monoclinic HfO2 in P21/c, Ba on Hf's site next to C on O's site; HSE06; E_bind (E_F at midgap, energy cost of separating the pair): 3.42 eV; E_bind (E_F at the CBM, energy cost of separating the pair): -1.74 eV
zircon-type ZrSiO4, F–F complex (F_O–F_O); HSE06 (remark: the host may rearrange around F_O(-1)); E_bind (F_O (q = -1) + F_O (q = -1) ⇌ (F_O-F_O) (q = -2), energy cost of separating the pair): -0.47 eV
α-quartz GeO2, Al–H complex (Al_Ge–H_i); HSE06 (remark: the host may rearrange around H_i(-1)); E_bind (E_F at the CBM, energy cost of separating the pair): -0.20 eV
alpha-Al2O3 in #167, Cl–Hf complex (Cl_O–Hf_Al); HSE06 (remark: Cl_O–Hf_Al(0) is lower with its parts further apart); E_bind (Cl_O (q = +1) + Hf_Al (q = -1) ⇌ (Cl_O-Hf_Al) (q = 0), energy cost of separating the pair): 0.70 eV
4H-SiC, Al–B complex (Al_Si–B_C); r²SCAN; E_bind (Al_Si (q = -1) + B_C (q = 0) ⇌ (Al_Si-B_C) (q = -1), energy cost of separating the pair): 0.20 eV; E_bind (Al_Si (q = -1) + B_C (q = -1) ⇌ (Al_Si-B_C) (q = -2), energy cost of separating the pair): -1.02 eV
α-quartz SiO2 in P3221, N on O's site next to a vacancy of O; HSE06; E_bind (N_O (q = -1) + V_O (q = 0) ⇌ (N_O-V_O) (q = -1), energy cost of separating the pair): 0.15 eV
Si-I, Al–B complex (Al_Si–B_Si); HSE06; E_bind (Al_Si (q = -1) + B_Si (q = -1) + h⁺ ⇌ (Al_Si-B_Si) (q = -1), energy cost of separating the pair): 0.16 eV; E_bind (Al_Si (q = -1) + B_Si (q = -1) ⇌ (Al_Si-B_Si) (q = -2), energy cost of separating the pair): -0.27 eV
cubic C in #227, As–As complex (As_C–As_C); r²SCAN (remark: As_C–As_C(0) is lower with its parts further apart); E_bind (As_C (q = 0) + As_C (q = 0) ⇌ (As_C-As_C) (q = 0), energy cost of separating the pair): -0.79 eV
rhombohedral perovskite AlLaO3, F–vacancy complex (F_O–V_Al); HSE06 (remark: a level of F_O–v_Al may be missing); E_bind (E_F at midgap, energy cost of separating the pair): 1.16 eV; E_bind (E_F at the CBM, energy cost of separating the pair): 1.16 eV
sinoite (Si2N2O), C–O complex (C_N–O_N); HSE06; E_bind (C_N (q = 0) + O_N (q = +1) ⇌ (C_N-O_N) (q = +1), energy cost of separating the pair): 0.11 eV; E_bind (C_N (q = -1) + O_N (q = -1) ⇌ (C_N-O_N) (q = -2), energy cost of separating the pair): -0.34 eV
m-ZrO2, Ti–vacancy complex (Ti_Zr–V_O); HSE06; E_bind (E_F at the CBM, energy cost of separating the pair): -0.29 eV
molybdenite (MoS2) in #194, P–Ta complex (P_S–Ta_Mo); HSE06; E_bind (E_F at the VBM, energy cost of separating the pair): -0.13 eV; E_bind (neutral pair from neutral constituents, energy cost of separating the pair): -0.13 eV